DFT results

Formula; Case; Theory; Remark; Result
a-InGaZnO4 obtained at a quenching rate of 3 K ps⁻¹; "Ga atom (bonded to 4 O; 3.81 Å from the defect) at an O vacancy (charge 0; the missing O was bonded to 2 In and 1 Ga; nearest metals Ga at 1.5 Å, In at 1.8 Å, In at 2.4 Å, Zn at 3.2 Å and Zn at 3.2 Å)"; DFT-r2SCAN; "such values missed their lab check; a learned potential made the glass"; "⁷¹Ga quadrupolar coupling constant C_Q 22.8 MHz; ηQ 0.58"
In-Ga-Zn oxide (amorphous, 2:2:1 metal atomic ratio); "Ga atom (bonded to 4 O; 3.36 Å from the defect) at interstitial H (charge -1; as H on metal; nearest metals Zn at 1.7 Å, Ga at 1.7 Å, Ga at 3.1 Å, Ga at 3.4 Å and Zn at 3.5 Å)"; HSE06 on r2SCAN geometries; "such values missed their lab check; a learned potential made the glass; usually not the lowest form at this charge"; ⁷¹Ga quadrupolar coupling constant C_Q 13.0 MHz
amorphous In-Ga-Zn oxide (In:Ga:Zn = 1:3:6); "Ga atom (bonded to 4 O; 2.49 Å from the defect) at interstitial H (charge +1; as a hydroxyl; nearest metals Zn at 2.4 Å, Ga at 2.5 Å, Zn at 2.6 Å, Zn at 2.8 Å and Zn at 2.9 Å)"; HSE06 on r2SCAN geometries; "such values missed their lab check; a learned potential made the glass"; ⁷¹Ga quadrupolar coupling constant C_Q 15.9 MHz
amorphous form of Ga2O3; "Ga atom (bonded to 5 O; 3.58 Å from the defect) at interstitial H (charge -1; as H on metal; nearest metals Ga at 1.5 Å, Ga at 1.9 Å, Ga at 2.9 Å, Ga at 3.2 Å and Ga at 3.3 Å)"; HSE06 on r2SCAN geometries; "such values missed their lab check; a learned potential made the glass; usually not the lowest form at this charge"; ⁷¹Ga quadrupolar coupling constant C_Q 14.5 MHz
a-GaZnO (Ga:Zn = 1:2); "Ga atom (bonded to 4 O; 2.36 Å from the defect) at interstitial H (charge +1; as a hydroxyl; nearest metals Ga at 2.4 Å, Zn at 2.4 Å, Zn at 2.4 Å, Zn at 2.7 Å and Zn at 2.9 Å)"; LAK on r2SCAN geometries; "such values missed their lab check; a learned potential made the glass; includes a lasting rearrangement of the glass"; ⁷¹Ga quadrupolar coupling constant C_Q 12.7 MHz
a-InGaO (In:Ga = 2:1); "Ga atom (bonded to 4 O; 3.96 Å from the defect) at an O vacancy holding one H (charge +1; as H on metal; the missing O was bonded to 3 In and 1 Ga; nearest metals In at 2.1 Å, Ga at 2.1 Å, In at 2.4 Å, In at 2.6 Å and In at 3.3 Å)"; DFT-r2SCAN; "such values missed their lab check; a learned potential made the glass; the sign means little, as η is near 1"; "⁷¹Ga quadrupolar coupling constant C_Q -11.5 MHz; ηQ 0.98"
a-InGaO (In:Ga = 1:5); "Ga atom (bonded to 4 O; 3.93 Å from the defect) at interstitial H (charge -1; as a hydroxyl; nearest metals Ga at 2.6 Å, Ga at 2.6 Å, Ga at 2.7 Å, Ga at 2.8 Å and Ga at 2.8 Å)"; HSE06 on r2SCAN geometries; "such values missed their lab check; a learned potential made the glass; metals trap two of the electrons, and in HSE06 such forms are almost never as stable as charge +1; includes a lasting rearrangement of the glass"; ⁷¹Ga quadrupolar coupling constant C_Q -16.0 MHz
In-Ga-Zn oxide (amorphous, 2:3:1 metal atomic ratio); "Ga atom (neighbours O at 1.81, 1.82, 1.86 and 2.00 Å; nearest metal Ga at 3.14 Å; 2.42 Å from the defect) at interstitial H (charge +1; as a hydroxyl; nearest metals Ga at 2.4 Å, Zn at 2.8 Å, In at 2.8 Å, In at 3.4 Å and In at 3.5 Å)"; HSE06 on r2SCAN geometries; "such values missed their lab check; a learned potential made the glass"; "⁷¹Ga quadrupolar coupling constant C_Q 26.2 MHz; ηQ 0.15"
a-GaZnO (Ga:Zn = 2:1); "Ga atom (bonded to 4 O; 2.59 Å from the defect) at interstitial H (charge -1; as H on metal; nearest metals Ga at 1.6 Å, Ga at 1.9 Å, Ga at 2.6 Å, Zn at 2.7 Å and Zn at 3.2 Å)"; HSE06 on r2SCAN geometries; "such values missed their lab check; a learned potential made the glass; usually not the lowest form at this charge"; ⁷¹Ga quadrupolar coupling constant C_Q -13.9 MHz
a-InGaO (In:Ga = 3:1); Ga atom (bonded to 4 O at 1.81 to 1.98 Å), no defects, quench #3; r2SCAN with semicore states; "such values missed their lab check; a learned potential made the glass"; ⁷¹Ga quadrupolar coupling constant C_Q 24.1 MHz
amorphous In-Ga-Zn oxide (In:Ga:Zn = 2:1:1); Ga atom (bonded to 4 O at 1.82 to 1.88 Å), defect-free, quenched sample 4; HSE06 on r2SCAN geometries; "such values missed their lab check; a learned potential made the glass"; ⁷¹Ga quadrupolar coupling constant C_Q 6.1 MHz
In-Ga-Zn oxide (amorphous, 1:4:1 metal atomic ratio); "Ga atom (bonded to 4 O; 2.46 Å from the defect) at interstitial H (charge -1; as a hydroxyl; nearest metals Ga at 2.4 Å, Ga at 2.4 Å, Ga at 2.5 Å, In at 2.7 Å and In at 2.9 Å)"; LAK on r2SCAN geometries; "such values missed their lab check; a learned potential made the glass; metals trap two of the electrons, and in HSE06 such forms are almost never as stable as charge +1; includes a lasting rearrangement of the glass; the sign means little, as η is near 1"; ⁷¹Ga quadrupolar coupling constant C_Q 14.7 MHz
amorphous In-Ga-Zn oxide (In:Ga:Zn = 1:3:2); Ga atom (bonded to 5 O at 1.84 to 1.99 Å), defect-free, quenched sample 3; DFT-r2SCAN; "such values missed their lab check; a learned potential made the glass; the sign means little, as η is near 1"; "⁷¹Ga quadrupolar coupling constant C_Q -7.0 MHz; ηQ 0.92"
In-Ga-Zn oxide (amorphous, 1:2:1 metal atomic ratio); "Ga atom (bonded to 4 O; 3.42 Å from the defect) at an O vacancy holding one H (charge +1; as H on metal; the missing O was bonded to 3 In and 1 Ga; nearest metals In at 1.9 Å, In at 2.5 Å, In at 2.6 Å, Ga at 2.7 Å and Zn at 3.0 Å)"; HSE06 on r2SCAN geometries; "such values missed their lab check; a learned potential made the glass; includes a lasting rearrangement of the glass; the sign means little, as η is near 1"; ⁷¹Ga quadrupolar coupling constant C_Q 12.4 MHz
a-InGaO (In:Ga = 1:2); "Ga atom (bonded to 4 O and 1 H; to 5 O without the defect; 2.08 Å from the defect) at an O vacancy holding one H (charge +1; as H on metal; the missing O was bonded to 1 In and 3 Ga; nearest metals Ga at 2.1 Å, Ga at 2.1 Å, In at 2.2 Å, Ga at 2.4 Å and Ga at 3.2 Å)"; HSE06 on r2SCAN geometries; "such values missed their lab check; a learned potential made the glass"; ⁷¹Ga quadrupolar coupling constant C_Q -17.0 MHz
In-Ga-Zn oxide (amorphous, 3:1:1 metal atomic ratio); "Ga atom (bonded to 5 O; 3.49 Å from the defect) at an O vacancy holding one H (charge -1; as H on metal; the missing O was bonded to 2 In and 1 Zn; nearest metals In at 1.6 Å, In at 2.1 Å, In at 2.2 Å, Zn at 2.6 Å and Zn at 3.1 Å)"; DFT-r2SCAN; "such values missed their lab check; a learned potential made the glass; it may ionize in a larger cell; metals trap two of the electrons, and in HSE06 such forms are almost never as stable as charge +1; the sign means little, as η is near 1"; "⁷¹Ga quadrupolar coupling constant C_Q 22.5 MHz; ηQ 0.95"
a-InGaO (In:Ga = 1:1); Ga atom (bonded to 4 O at 1.84 to 1.85 Å), no defects, quench #4; LAK on r2SCAN geometries; "such values missed their lab check; a learned potential made the glass"; ⁷¹Ga quadrupolar coupling constant C_Q -9.4 MHz
a-GaZnO (Ga:Zn = 1:1); "Ga atom (bonded to 5 O; 3.22 Å from the defect) at an O vacancy holding one H (charge +1; as H on metal; the missing O was bonded to 3 Ga; nearest metals Ga at 1.7 Å, Ga at 2.0 Å, Ga at 2.7 Å, Zn at 3.2 Å and Zn at 3.2 Å)"; DFT-r2SCAN; "such values missed their lab check; a learned potential made the glass"; "⁷¹Ga quadrupolar coupling constant C_Q -19.1 MHz; ηQ 0.64"
In-Ga-Zn oxide (amorphous, 1:1:2 metal atomic ratio); Ga atom (bonded to 4 O at 1.83 to 1.86 Å), no defects, quench #5; HSE06 on r2SCAN geometries; "such values missed their lab check; a learned potential made the glass"; ⁷¹Ga quadrupolar coupling constant C_Q 8.3 MHz